[DFT (LDA)] monoclinic HgRbBr3(001) surface [C2/m, #12], 5.1 Å slab: ionization energy = 6.80 eV
[r²SCAN+rVV10] Tl2MoO4 [C2], Pb substituting for Tl (6-fold site), 1 in 8: net spin moment of the cell = 1 μB, largest spin moment on one atom = 0.132 μB
[PBEsol+DMFT] fergusonite TaLuO4 [C2/c, #15], Cr on the Lu site, 1 out of 4: largest lasting moment of a d shell in the paramagnet = 2.959 μB, largest instantaneous moment of a d shell = 3.085 μB
[DFT (r2SCAN)] triclinic ZrHf3O [P1, #1], neutral vacancy on the Zr sublattice (13-fold site), supercell size: 30 atoms, reference: pure elements: formation energy = 3.05 eV
[r²SCAN+SOC] monoclinic HgP2(11-20) surface [Cm, #8], 10.0 Å slab (remark: doubtful: it includes the strain energy of another functional's geometry): surface energy = 0.40 J/m2
[hybrid DFT (HSE06)] tetragonal Al5NP4 [I-4, #82], neutral vacancy on the Al sublattice (next to 1 N), supercell size: 30 atoms, reference: pure elements: formation energy = 5.27 eV
[DFT (LDA)] rhombohedral Pt3TeS4Se [R3, #146] (remark: doubtful: it includes the strain energy of another functional's geometry): formation energy = -0.46 eV/atom
[DFT (r2SCAN)] tetragonal Ni2PtRu(100) surface [I-4m2, #119], 5.4 Å slab: density of states within about 0.2 eV of the Fermi level = 1.558 states/eV per atom